Computed values

With r2SCAN, we obtain for S at the Ir(111)/TaN(0001) coincidence interface with Ta-terminated WC-type TaN (interfacial solute density of one atom per 1.02 nm², 16:13 surface cells in coincidence at 13.9°, TaN side strained by 2.7% and 2.7%) (remark: this method missed its lab check; an idealized interface, with no sites tried inside the TaN; the host has moments that may be an artifact; the conductor would break within itself first) a Rice-Wang change in the work of separation per solute atom (negative if embrittling) (solute on the Ir fracture surface) of -3.95 eV and a change in the work of separation per area (solute on the Ir fracture surface) of -0.62 J/m².
Calculations on the gas-phase reaction MgCp(iPr) → MgCp + iPr with PBE0-D3(BJ) (remark: not checked against measurements) yield a bond dissociation enthalpy at 298 K of 200.3 kJ/mol and a reaction entropy at 298 K and 1 bar of 156 J/(mol K).
With LAK ΔSCF on r2SCAN geometries, we obtain for an O atom (neighbours Ga at 1.81 Å (which has 4 O), In at 2.12 Å (6 O), In at 2.15 Å (6 O); 1.58 Å from the defect) at an O vacancy (charge +2; the missing O was bonded to 3 In and 1 Ga; nearest metals In at 2.0 Å, Ga at 2.2 Å, In at 2.4 Å, In at 2.8 Å and Zn at 3.5 Å) in a-InGaZnO4 at a low density of 4.75 g/cm³ (remark: not checked against measurements; a learned potential made the glass; without the cell's charged background, about 0.2 eV higher per unit of positive charge) a core-level O 1s binding-energy shift (relative to its element's mean in the defect-free film) of -0.26 eV.
Calculations on F⁻ production by DEA to gas-phase ClF2 with ClF as the neutral fragment with r2SCAN-D4//ωB97X-D3(BJ) (remark: not checked against measurements) yield a thermochemical threshold energy at 0 K of -1.99 eV.
Calculations on an isolated pair of neutral Cl atoms (lowest electronic state found, head-on collision, by centre-of-mass energy) with scalar-relativistic Hartree-Fock (remark: not checked against measurements) yield a distance of closest approach (at 1 eV) of 1.667 Å, a distance of closest approach (at 3 eV) of 1.573 Å, a distance of closest approach (at 10 eV) of 1.403 Å, a distance of closest approach (at 30 eV) of 1.203 Å, a distance of closest approach (at 100 eV) of 0.954 Å and a distance of closest approach (at 300 eV) of 0.686 Å.
With RPBE//r2SCAN+rVV10, we obtain for the reaction GeH4(g) → GeH3* + H* (dissociative adsorption) at the two atoms of one dimer (bare Si and bare Si) on biaxially strained (−3.0%) clean Si(001)-(2×1) (surface cell area 2.22 nm²) (remark: not checked against measurements) an adsorption energy before reaction (negative if bound) of -0.02 eV and a reaction energy (from the separated reactants to the product) of -1.71 eV.
With rev-vdW-DF2 with HSE06 band edges, we obtain for the point defect Re_Si in α-silicon nitride (Wyckoff position 6c, 4-fold coordinated by N, mean distance 1.74 Å, elemental reservoirs) (remark: not checked against measurements) a formation energy with Fermi level in mid gap of 5.94 eV and a most stable charge with Fermi level in mid gap of 0.00 e.
With optB88-vdW//rev-vdW-DF2, we obtain for decomposition of adsorbed CH2C to adsorbed CH2 and adsorbed atomic carbon on Si-terminated CoSi2(111) (remark: not checked against measurements; the surface itself rearranges) a reaction energy (each species adsorbed separately) of 0.86 eV.
Calculations on Al adatom on freestanding monolayer 1T-ZrSe2 with HSE06 (remark: a shallow level, mostly set by the cell's size; depends on the cell's size; such values missed their lab check) yield a transition level above valence band (+1/0) of 1.00 eV, a transition level below conduction band (+1/0) of 0.21 eV and a transition level relative to the vacuum level (+1/0) of -5.18 eV.
Calculations on the aqueous equilibrium [Sn(OH)6]²⁻ + C2H4O2 ⇌ [Sn(C2H3O2)(OH)5]²⁻ + H2O (ligand, in any protonation state: acetate) with LC-ωPBE-D3(BJ)/SMD//B3LYP-D4 with no outer waters (remark: not checked against measurements, and ωB97M-V/SMD's mean absolute error on binding constants is 8.1 log units) yield a log10 of the equilibrium constant at 25 °C of 5.5.
Calculations on the (C_S + V_S) complex in 2H-molybdenum disulphide in P6_3/mmc (2H polytype, at the measured lattice, charge -2, C3v symmetry, local vibrational mode: the highest of 2, 2-fold degenerate) with r2SCAN yield a share of the mode's kinetic energy (on the defect's C) of 0.94, a share of the mode's kinetic energy (on a Mo 1.97 Å from the defect's C, the higher in share of 2 such) of 0.02 and a share of the mode's kinetic energy (on a Mo 1.97 Å from the defect's C, the lower in share of 2 such) of 0.02.
With harmonic transition-state theory on RPBE//rev-vdW-DF2, we obtain for the elementary step CCHCHC(CH)CHC* + * → CCHCHCCHC* + CH* on Ru(0001) a log10 of the forward rate constant in s⁻¹ (200 °C) of 9.0, a log10 of the forward rate constant in s⁻¹ (300 °C) of 9.8, a log10 of the forward rate constant in s⁻¹ (400 °C) of 10.4 and a log10 of the backward rate constant in s⁻¹ (300 °C, per site at unit coverages) of 4.7.
Calculations on the (C_O + H_i) complex in quartz (silica) in P3_221 (lowest formation energy configuration for each q) with r2SCAN (remark: the supercell may bias an open shell's anisotropy; not checked against measurements) yield a lowest principal value of the elastic dipole (positive if it expands the crystal) (charge 0) of 0.3 eV, a middle principal value of the elastic dipole (positive if it expands the crystal) (charge 0) of 0.9 eV and a highest principal value of the elastic dipole (positive if it expands the crystal) (charge 0) of 6.3 eV.
Calculations on a vacancy of N in wurtzite GaN in P63mc (charge +2, spin 1/2, about C3v symmetry, nucleus: Ga with 4 N at 1.93 to 1.98 Å, 3.05 Å from the atom with the most spin, mean of 6 alike) with PBEsol on HSE06 geometries (remark: this charge is never the stable one; rough, as it's sensitive to the k-mesh; the isotropic part lacks core polarization) yield an isotropic ⁶⁹Ga hyperfine coupling a of 27.4 MHz and an axial ⁶⁹Ga hyperfine coupling b (A∥ = a + 2b) of 1.47 MHz.
With HSE06+rVV10 on r2SCAN+rVV10 geometries, we obtain for In single atom + 2 V_S (adjacent, both top layer) in free-standing 1H-MoS2 monolayer (adsorbed from above, 79-atom sheet supercell) a highest filled level relative to the vacuum (on the atom's side) of -5.61 eV and a lowest empty level relative to the vacuum (on the atom's side) of -4.63 eV.
With r2SCAN+rVV10, we obtain for the reaction OH(surface) + 1/2 F2(g) → F(surface) + 1/2 O2(g) + 1/2 H2(g) on OH-terminated a-Al2O3 (rearranged) after substitution of F for 0.9 OH per nm² (surface unit cell of 1.11 nm²) (remark: not checked against measurements; one patch of a glass that a learned potential made) a mean reaction energy (from zero up to this coverage) of -0.91 eV.
Calculations on grain-boundary Sc in fcc Ir, S11 (113)[1-10] symmetric tilt boundary (areal solute density 1/0.86 nm⁻²) with r2SCAN (remark: only its sign was checked against measurements) yield a Rice-Wang change in the work of separation per solute atom (negative if embrittling) (solute at its most stable site on either fracture surface) of -0.66 eV and a change in the work of separation per area (solute at its most stable site on either fracture surface) of -0.12 J/m².
Calculations on the point defect Ta_i in monoclinic hafnia (charge +2, spin 1/2, about C1 symmetry, nucleus: Ta with 7 O at 2.07 to 2.39 Å and 2 Hf at 2.54 to 2.76 Å, part of the defect and with the most spin) with HSE06 yield a net spin on the atom (in its Voronoi cell) of 0.496 electrons, a net s spin on the atom (in its PAW sphere) of 0.130 electrons, a net p spin on the atom (in its PAW sphere) of 0.006 electrons, a net d spin on the atom (in its PAW sphere) of 0.423 electrons and a net f spin on the atom (in its PAW sphere) of 0.002 electrons.
Calculations on the point defect Sc_Nb in B-niobium(V) oxide in C2/c with DD-RSH-CAM (remark: less sure for a partly filled d or f shell) yield a transition level above valence band (0/-1) of 1.56 eV, a transition level below conduction band (0/-1) of 3.40 eV, a transition level above valence band (-1/-2) of 2.05 eV and a transition level below conduction band (-1/-2) of 2.92 eV.
Calculations on gaseous SnH2(NMe2)⁻ (singlet, anion of: (dimethylamido)dihydridotin) with ωB97X-D3(BJ) yield a Hirshfeld charge on the Sn atom of -0.15 e, a least positive Hirshfeld charge on one lone H on the central Sn of -0.19 e, a most positive Hirshfeld charge on one lone H on the central Sn of -0.18 e and a Hirshfeld charge on the dimethylamido ligand of -0.47 e.
Calculations on the gas-phase dissociative ionization e⁻ + ZrCl(NMe2)2 → Zr(NMe2)2⁺ + Cl + 2 e⁻ with B2GP-PLYP-D3(BJ)//ωB97X-D3(BJ) (remark: not checked against measurements) yield a thermochemical threshold energy at 0 K of 10.87 eV.
With HSE06 on r2SCAN geometries, we obtain for an O atom (bonded to 3 In; 2.75 Å from the defect) at an O vacancy holding two H (charge 0; as two H on metals; the missing O was bonded to 4 In; nearest metals In at 1.8 Å, In at 2.4 Å, In at 2.5 Å, In at 3.1 Å and In at 3.7 Å) in amorphous In2O3 (remark: such values missed their lab check; a learned potential made the glass) a quadrupole coupling C_Q of ¹⁷O of 4.98 MHz.
Calculations on the reaction Zr(C2H5)* + F* + Zn(C2H5)2(g) → Zr(C2H5)2* + ZnF(C2H5)(g) at the added Zr atom (originally bonded to 6 F) on β-ZrF4(100) bearing one additional ZrF4 unit (surface unit cell of 1.54 nm²) with ωB97M-V//r2SCAN+rVV10 (remark: not checked against measurements) yield a reaction energy of the ligand's uptake of 1.00 eV.
With LAK, we obtain for La5Ru2 in C2/c (r2SCAN structure, axes b < c < a) a product ρλ of resistivity and mean free path (constant mean free path, from the conductivity's mean over directions) of 29.9 ×10⁻¹⁶ Ω m².